Computed values

Calculations on AlGaLi$_{2}$O$_{4}$ (space group No. 20) with r2SCAN meta-GGA (remark: doubtful: it includes the strain energy of another functional's geometry) yield a ΔE$_{mix}$ vs. P41212 LiAlO$_{2}$ and P41212 LiGaO$_{2}$ of 3.398 meV/atom.